Calculated properties

r2SCAN predicts that La2V2Ge3 [Cmcm, orthorhombic] has an enthalpy of formation of -0.60 eV atom⁻¹.
r2SCAN+D4 gives CdGaBiSe [R3m, rhombohedral] an enthalpy of formation of -0.36 eV atom⁻¹.
r2SCAN+rVV10 predicts that La2MgSnTe6 [P21/m, monoclinic] has an enthalpy of formation of -1.20 eV atom⁻¹.
r2SCAN+rVV10 gives Zn2Nb2Te5 [P1, triclinic] an enthalpy of formation of -0.47 eV atom⁻¹.
r2SCAN gives CuSi3 [C2/m, monoclinic] an enthalpy of formation of 0.02 eV atom⁻¹.
r2SCAN predicts that Gd2RuO5 [P42/m, tetragonal] has an enthalpy of formation of -2.76 eV atom⁻¹.
r2SCAN+rVV10 predicts that La2ZnNiS6 [Pc] has an enthalpy of formation of -1.50 eV atom⁻¹.
r2SCAN predicts that Zr3BN5 [P-62m] has an enthalpy of formation of -1.43 eV atom⁻¹.
r2SCAN gives Sr3SnOSe4 [Cmcm, orthorhombic] an enthalpy of formation of -1.78 eV atom⁻¹.
r2SCAN predicts that Sr2MoOS3 [Immm] has an enthalpy of formation of -1.95 eV atom⁻¹.
r2SCAN gives ScIrSi [Pnma, orthorhombic] an enthalpy of formation of -1.23 eV atom⁻¹.
r2SCAN+rVV10 predicts that ErYO2(SeO4) [P21/m, monoclinic] has an enthalpy of formation of -2.64 eV atom⁻¹.